DFT results

a 5-atom Pd cluster on bare cubic TaN(100), distorted (lowest heaped or upright form) was studied in PBEsol (remark: a soft, vacancy-free slab, unlike the real crystal), where its smallest Pd-Pd separation within the cluster equals 2.59 angstrom, its shortest adsorbate–N(surface) distance equals 2.16 angstrom, its cluster charge by Bader (QTAIM) partitioning equals -0.97 e, its Hirshfeld net spin population N↑ − N↓ of the cluster equals 0.0 Bohr magnetons and its metal–support adhesion energy of the whole cluster, with the free cluster held in its adsorbed shape (positive if bound) equals 9.84 eV.